KCaAs (P4/nmm) was studied in r²SCAN, where its calculated band gap Eg equals 1.90 eV. ordered Sn0.25Si0.75O2 (Immm) was studied in HSE, where its calculated minimum direct band gap equals 5.713 eV. Au2Ga2SrY (P-3m1) was studied in BLYP, where its DOS near EF (about ±0.2 eV) equals 0.567 states/eV per atom. Within r²SCAN+rVV10, Se8Sn3Zr (P-3m1) is found to have a ΔEf of -0.73 eV/atom. Within WC, ThCr2Si2-type Co2Si2Sr ((001)-plane biaxial strain: +1%) is found to have a DOS near EF (about ±0.2 eV) of 0.557 states/eV per atom. Within r²SCAN, CoCuRh4Ti6 (I4/mmm) is found to have a D_calc of 7.870 g/cc, a mean NN distance of 2.642 Å, a unit cell dimension a of 4.333 Å, a c-axis length of 18.46 Å, a mean bond length at the Co site for 8-fold coordination of 2.623 Å and a mean bond length at the Cu site for 8-fold coordination of 2.623 Å. AgAuBa2La2Se2Te4 (Amm2) was studied in PET-OMAD-S (machine-learned potential), where its Hill shear modulus equals 21.01 GPa, its aggregate Young's modulus Y (VRH) equals 53.42 GPa, its Poisson's ratio (Hill) equals 0.271, its longitudinal sound velocity vl (polycrystalline) equals 3.119 km s⁻¹, its S-wave velocity of the polycrystalline material equals 1.748 km s⁻¹ and its Debye temperature from elastic constants equals 185.0 K. Ba2Cu3O5 (Cmmm) was studied in HSE, where its ΔEf equals -1.34 eV/atom. Within GGA-PBEsol, AlBNP (Pmc21) ((100)-plane biaxial strain: +3%) is found to have a strain-induced change in total energy of 23.07 meV per atom and a direction-averaged in-plane stress σip (positive for tension) of 10.40 GPa. B2C2Mg (I4/mcm) was studied in GGA-PBEsol, where its ΔEf equals -0.02 eV/atom. BaMg2S3 (Immm) was studied in GGA-PBEsol, where its V/N equals 22.5 A^3/atom. Within HSE, BIn2NP2 (Cm) (under uniaxial strain of -1.5% in the [001] direction) is found to have a calculated band gap Eg of 0.54 eV.